DFT results

When Mn impurity in rhodium monosilicide in Pnma (rich limits from the elemental reference phases or the onset of spontaneous vacancy formation, neglecting secondary compound phases) is calculated with PBEsol on r2SCAN geometries (remark: the same calculation in r2SCAN missed its lab check; this route is in doubt), the equilibrium activation energy of diffusion by Rh vacancies, from its most stable site (Rh-rich) is 5.92 eV and the equilibrium activation energy of diffusion by Rh vacancies, from its most stable site (Si-rich) is 3.81 eV.
When a C–Ge defect pair (C_Si–Ge_Si) in beta-trisilicon tetranitride (charge -1, spin 1/2, about C1 symmetry, nucleus: Si with 4 N at 1.73 to 1.77 Å, 2.99 Å from the atom with the most spin) is calculated with DD-PBE0 on HSE06 geometries (remark: the isotropic part lacks core polarization), the isotropic ²⁹Si hyperfine coupling a is -75.0 MHz and the axial ²⁹Si hyperfine coupling b (A∥ = a + 2b) is -4.18 MHz.
We ran harmonic transition-state theory on r2SCAN+rVV10//rev-vdW-DF2 on the reaction SiH3CH3* → CH3* + SiH3* on Si-terminated IrSi(011) (axes b < a < c) precovered with 7.6 Si per nm² (1.57 nm² cell) (remark: the same calculation in rev-vdW-DF2 missed its lab check on clean surfaces' barriers; the surface itself rearranges) and found that its log10 of the forward rate constant in s⁻¹ (200 °C) is -4.2, its log10 of the forward rate constant in s⁻¹ (300 °C) is -1.6, its log10 of the forward rate constant in s⁻¹ (400 °C) is 0.3, its log10 of the backward rate constant in s⁻¹ (300 °C, per site at unit coverages) is -10.7 and its log10 of the reaction probability per collision from the gas (300 °C) is -13.2.
We ran PBEsol on perovskite BaTiO3 with 2 Y for Ba and 2 Al for Ti in 8 formula units (one quasi-random cell, stress-free, space group Cm, pseudocubic axes a ≤ b ≤ c) (remark: the same calculation in r2SCAN+rVV10 missed its lab check; the cell is polar, so this may be a frozen ferroelectric's response; its symmetry isn't settled) and found that its soft-mode frequency along a is 101 cm-1, its soft-mode frequency along b is 101 cm-1, its soft-mode frequency along c is 90 cm-1, its soft-mode share of the ionic permittivity along a is 0.17, its soft-mode share of the ionic permittivity along b is 0.17 and its soft-mode share of the ionic permittivity along c is 0.13.
We ran RPBE//r2SCAN+rVV10 on the reaction Al* + 3 F* + C2H6(g) → Al vacancy + AlF2(C2H5)(g) + HF(g) at a top Al atom (originally bonded to 6 F) on 6-coordinate surface site on α-AlF3(01-12) (surface unit cell of 1.92 nm²) (remark: r2SCAN+rVV10 missed its lab check on which materials etch) and found that its overall reaction energy per atom removed is 5.06 eV.
We ran LAK on r2SCAN geometries on a Zn atom (bonded to 4 O; 3.69 Å from the defect) at an O vacancy (charge 0; the missing O was bonded to 3 Ga; nearest metals Ga at 1.5 Å, Ga at 1.9 Å, Ga at 2.1 Å, Zn at 3.2 Å and Zn at 3.6 Å) in amorphous Ga-Zn oxide (Ga:Zn = 1:1) (remark: such values missed their lab check; a learned potential made the glass; includes a lasting rearrangement of the glass) and found that its quadrupole coupling C_Q of ⁶⁷Zn is -17.0 MHz.
When tungsten(IV) selenide in P63/mmc (2H polytype, [0001] uniaxial tension, all other stress components zero) is calculated with r2SCAN+rVV10, the gap between the layers (at 9.4% tensile strain) is 3.859 Å.
When the reaction MoH2Cp2* → MoH2(cyclo[CCHCHCHCH])(Cp)* + H* on Si-terminated tetragonal MoSi2(112) precovered with 6.1 Cl per nm² (1.65 nm² cell) is calculated with harmonic transition-state theory on r2SCAN+rVV10//rev-vdW-DF2 (remark: the same calculation in rev-vdW-DF2 missed its lab check on clean surfaces' barriers; the surface itself rearranges; the layer rearranges into a higher form than its reference, and a lower one may exist; the search may have missed a lower arrangement of the layer; may include a further rebuilding of the surface; may be too fast, as any rise to the separated fragments isn't counted), the log10 of the reaction probability per collision from the gas (300 °C, if the layer doesn't block it) is -11.8.